Calculated properties

Q: What does r²SCAN give for Cs2PoOF4 (space group Cmcm)?
A: The electron DOS effective mass is 3.8 m0, the effective density of states in the conduction band at 300 K is 1.9e+20 per cm³, the energy offset of the second conduction band from the first is 0.00 eV, the hole mass is 11 m0, the hole DOS mass mdh is 17 m0 and the valence band effective density of states Nv at 300 K is 1.8e+21 per cm³.